Computed values

orthorhombic RbCuSe (Pmma, #51) was studied in r²SCAN+rVV10, where its formation energy per atom equals -0.78 eV/atom.

hexagonal Fe(OH)3 (P6_3, #173) was studied in r2SCAN meta-GGA, where its formation energy per atom equals -1.24 eV/atom. Experimentally, Fe(OH)3 (phase not stated) has a formation enthalpy of -823 kJ/mol (298 K, crystalline).

orthorhombic TiMoB2 (Amm2, #38) was studied in DFT (PBE), where its formation energy per atom equals -0.82 eV/atom.

KTa(BO3)2 (R-3c) was studied in r2SCAN meta-GGA, where its formation energy per atom equals -2.77 eV/atom.